First-principles data

formula	case	theory	ΔH_298K for the reaction [eV]
the reaction Ru(acac)2(CO)2(g) + 3 AlH3(N(CH3)3)(g) → Ru(s) + 3 AlH2(acac)(g) + 3/2 N(CH3)3(g) + 3/2 HCN(g) + 4 H2(g)	acac: acetylacetonate	CCSD(T) with measured sublimation enthalpies	-1.51